Calculated properties

Crystal & Case & Method & Remark & Binding energy (positive if bound) relative to a free H atom and a free OH radical (charge 0 before and after) [eV] & Binding energy (positive if bound) relative to a free H atom and a free OH radical (Fermi level at the VBM of Si) [eV] & Binding energy (positive if bound) relative to a free H atom and a free OH radical (Fermi level at mid-gap of Si) [eV] & Binding energy (positive if bound) relative to a free H atom and a free OH radical (Fermi level at the CBM of Si) [eV] \\
\hline
regular Si-Si bond with added H and OH near the interface of SiO2 on Si(001) (model 3) & 1.6 Å on the silicon side of interface no. 1 & r2SCAN & one site in one model; a lower structure may be missing; its depth differs with its charge; not checked against measurements & 5.60 & 5.60 & 5.60 & 5.60 \\